Simulation summary

Crystal, System, Method, Remark, Passivation reaction energy (negative if exothermic) exchanging atoms with N2 molecules and Ge (Fermi level at mid-gap of Si0.25Ge0.75) [eV]
a Ge dangling bond (backed by two Ge and one Si) with N in place of the Ge near the interface of SiO2 on relaxed Si0.25Ge0.75(001), 0.5 Å into the Si0.25Ge0.75 from interface 2, HSE06 hybrid DFT, one site in one model; not checked against measurements, 0.64